{"formula": "non-crystalline SiAlON (24.7 at.% Si, 17.2 at.% Al, 23.8 at.% O and 34.3 at.% N)", "xc": "r2SCAN+rVV10", "remark": "a learned potential made the glass; this method failed its lab check; its conductivities tend to be low", "harmonic Allen-Feldman heat conductivity at 300 K [W m-1 K-1]": 1.32, "thermal diffusivity D at T = 300 K [mm²/s]": 0.606}
{"formula": "non-crystalline zirconium lanthanum silicon oxide (La/(Zr+La+Si) = 0.38, Si/(Zr+La+Si) = 0.12)", "xc": "r2SCAN+rVV10", "remark": "a learned potential made the glass; this method failed its lab check; its conductivities tend to be low", "harmonic Allen-Feldman heat conductivity at 300 K [W m-1 K-1]": 0.797, "thermal diffusivity D at T = 300 K [mm²/s]": 0.351}
{"formula": "non-crystalline germanium lead aluminum oxide (Pb/(Ge+Pb+Al) = 0.36, Al/(Ge+Pb+Al) = 0.14)", "xc": "r2SCAN+rVV10", "remark": "a learned potential made the glass; this method failed its lab check; its conductivities tend to be low", "harmonic Allen-Feldman heat conductivity at 300 K [W m-1 K-1]": 0.444, "thermal diffusivity D at T = 300 K [mm²/s]": 0.228}
{"formula": "non-crystalline SiLaAlON (32.3 at.% Si, 4.7 at.% La, 2.4 at.% Al, 31.5 at.% O and 29.1 at.% N)", "xc": "r2SCAN+rVV10", "remark": "a learned potential made the glass; this method failed its lab check; its conductivities tend to be low", "harmonic Allen-Feldman heat conductivity at 300 K [W m-1 K-1]": 0.953, "thermal diffusivity D at T = 300 K [mm²/s]": 0.481}
{"formula": "non-crystalline zirconium strontium aluminum oxide (Sr/(Zr+Sr+Al) = 0.18, Al/(Zr+Sr+Al) = 0.16)", "xc": "r2SCAN+rVV10", "remark": "a learned potential made the glass; this method failed its lab check; its conductivities tend to be low", "harmonic Allen-Feldman heat conductivity at 300 K [W m-1 K-1]": 0.902, "thermal diffusivity D at T = 300 K [mm²/s]": 0.382}
{"formula": "non-crystalline tantalum hafnium silicon oxide (Hf/(Ta+Hf+Si) = 0.36, Si/(Ta+Hf+Si) = 0.07)", "xc": "r2SCAN+rVV10", "remark": "a learned potential made the glass; this method failed its lab check; its conductivities tend to be low", "harmonic Allen-Feldman heat conductivity at 300 K [W m-1 K-1]": 0.684, "thermal diffusivity D at T = 300 K [mm²/s]": 0.305}
{"formula": "non-crystalline HfScAlON (22.7 at.% Hf, 10.3 at.% Sc, 8.3 at.% Al, 29.3 at.% O and 29.3 at.% N)", "xc": "r2SCAN+rVV10", "remark": "a learned potential made the glass; this method failed its lab check; its conductivities tend to be low", "harmonic Allen-Feldman heat conductivity at 300 K [W m-1 K-1]": 0.786, "thermal diffusivity D at T = 300 K [mm²/s]": 0.330}
{"formula": "amorphous La69Hf18Si13 oxide", "xc": "r2SCAN+rVV10", "remark": "a learned potential made the glass; this method failed its lab check; its conductivities tend to be low", "harmonic Allen-Feldman heat conductivity at 300 K [W m-1 K-1]": 0.698, "thermal diffusivity D at T = 300 K [mm²/s]": 0.323}
{"formula": "non-crystalline Hf-Ti-Si-O (cation ratio Hf:Ti:Si = 51:27:22)", "xc": "r2SCAN+rVV10", "remark": "a learned potential made the glass; this method failed its lab check; its conductivities tend to be low", "harmonic Allen-Feldman heat conductivity at 300 K [W m-1 K-1]": 0.749, "thermal diffusivity D at T = 300 K [mm²/s]": 0.312}
{"formula": "non-crystalline IGTO (Sn:Ga:In = 38:32:30)", "xc": "r2SCAN+rVV10", "remark": "a learned potential made the glass; this method failed its lab check; its conductivities tend to be low", "harmonic Allen-Feldman heat conductivity at 300 K [W m-1 K-1]": 0.817, "thermal diffusivity D at T = 300 K [mm²/s]": 0.328}
{"formula": "non-crystalline Al-Sc-O (cation ratio Al:Sc = 92:8)", "xc": "r2SCAN+rVV10", "remark": "a learned potential made the glass; this method failed its lab check; its conductivities tend to be low", "harmonic Allen-Feldman heat conductivity at 300 K [W m-1 K-1]": 1.51, "thermal diffusivity D at T = 300 K [mm²/s]": 0.610}
{"formula": "non-crystalline tantalum titanium hafnium oxide (Ti/(Ta+Ti+Hf) = 0.28, Hf/(Ta+Ti+Hf) = 0.11)", "xc": "r2SCAN+rVV10", "remark": "a learned potential made the glass; this method failed its lab check; its conductivities tend to be low", "harmonic Allen-Feldman heat conductivity at 300 K [W m-1 K-1]": 0.725, "thermal diffusivity D at T = 300 K [mm²/s]": 0.314}
{"formula": "amorphous Sb11Te89", "xc": "r2SCAN+rVV10", "remark": "a learned potential made the glass; this method failed its lab check; its conductivities tend to be low", "harmonic Allen-Feldman heat conductivity at 300 K [W m-1 K-1]": 0.160, "thermal diffusivity D at T = 300 K [mm²/s]": 0.141}
{"formula": "non-crystalline AlScON (38.6 at.% Al, 6.8 at.% Sc, 27.3 at.% O and 27.3 at.% N)", "xc": "r2SCAN+rVV10", "remark": "a learned potential made the glass; this method failed its lab check; its conductivities tend to be low", "harmonic Allen-Feldman heat conductivity at 300 K [W m-1 K-1]": 1.40, "thermal diffusivity D at T = 300 K [mm²/s]": 0.601}
{"formula": "amorphous La50Nb37Ba13 oxide", "xc": "r2SCAN+rVV10", "remark": "a learned potential made the glass; this method failed its lab check; its conductivities tend to be low", "harmonic Allen-Feldman heat conductivity at 300 K [W m-1 K-1]": 0.645, "thermal diffusivity D at T = 300 K [mm²/s]": 0.310}
{"formula": "non-crystalline Se-As-Ge-Si (27 at.% As, 21 at.% Ge and 18 at.% Si, balance Se)", "xc": "r2SCAN+rVV10", "remark": "a learned potential made the glass; this method failed its lab check; its conductivities tend to be low", "harmonic Allen-Feldman heat conductivity at 300 K [W m-1 K-1]": 0.188, "thermal diffusivity D at T = 300 K [mm²/s]": 0.130}
{"formula": "non-crystalline ZrHfON (23.1 at.% Zr, 14.2 at.% Hf, 38.9 at.% O and 23.8 at.% N)", "xc": "r2SCAN+rVV10", "remark": "a learned potential made the glass; this method failed its lab check; its conductivities tend to be low", "harmonic Allen-Feldman heat conductivity at 300 K [W m-1 K-1]": 0.902, "thermal diffusivity D at T = 300 K [mm²/s]": 0.371}
{"formula": "amorphous Sn69W16Zn15 oxide", "xc": "r2SCAN+rVV10", "remark": "a learned potential made the glass; this method failed its lab check; its conductivities tend to be low", "harmonic Allen-Feldman heat conductivity at 300 K [W m-1 K-1]": 0.689, "thermal diffusivity D at T = 300 K [mm²/s]": 0.294}
{"formula": "non-crystalline Ge-S-As (33 at.% S and 30 at.% As, balance Ge)", "xc": "r2SCAN+rVV10", "remark": "a learned potential made the glass; this method failed its lab check; its conductivities tend to be low", "harmonic Allen-Feldman heat conductivity at 300 K [W m-1 K-1]": 0.230, "thermal diffusivity D at T = 300 K [mm²/s]": 0.145}
{"formula": "non-crystalline silicon yttrium oxide (Y/(Si+Y) = 0.4)", "xc": "r2SCAN+rVV10", "remark": "a learned potential made the glass; this method failed its lab check; its conductivities tend to be low", "harmonic Allen-Feldman heat conductivity at 300 K [W m-1 K-1]": 0.730, "thermal diffusivity D at T = 300 K [mm²/s]": 0.356}
{"formula": "amorphous C61H26Si13 at 2.072 g/cm³", "xc": "r2SCAN+rVV10", "remark": "a learned potential made the glass; this method failed its lab check; its conductivities tend to be low", "harmonic Allen-Feldman heat conductivity at 300 K [W m-1 K-1]": 0.958, "thermal diffusivity D at T = 300 K [mm²/s]": 0.534}
{"formula": "amorphous Sn69Ga31 oxide", "xc": "r2SCAN+rVV10", "remark": "a learned potential made the glass; this method failed its lab check; its conductivities tend to be low", "harmonic Allen-Feldman heat conductivity at 300 K [W m-1 K-1]": 0.841, "thermal diffusivity D at T = 300 K [mm²/s]": 0.338}
{"formula": "amorphous Al3O3N", "xc": "r2SCAN+rVV10", "remark": "a learned potential made the glass; this method failed its lab check; its conductivities tend to be low", "harmonic Allen-Feldman heat conductivity at 300 K [W m-1 K-1]": 1.58, "thermal diffusivity D at T = 300 K [mm²/s]": 0.645}
{"formula": "amorphous B71N29 at 2.458 g/cm³", "xc": "r2SCAN+rVV10", "remark": "a learned potential made the glass; this method failed its lab check; its conductivities tend to be low", "harmonic Allen-Feldman heat conductivity at 300 K [W m-1 K-1]": 1.72, "thermal diffusivity D at T = 300 K [mm²/s]": 0.732}